At the DFT (r2SCAN) level, tetragonal COTi2(001) surface in I41/amd shows an electron work function of 3.22 eV.

At the hybrid DFT (HSE06) level, orthorhombic AuBiNa2 in Cmcm shows a computed smallest direct band-gap energy Eg,dir of 0.67 eV and a computed band gap with SOC of 0.41 eV.

At the hybrid DFT (HSE06) level, rhombohedral CoF6Zn in R-3 shows a net magnetization of 0.00 μB per atom.

At the a search for surface states (r2SCAN) level, wurtzite-derived Mg2N3Sb (face: (1 0 0), atoms: as cut) shows a computed surface bandgap Eg of 1.79 eV.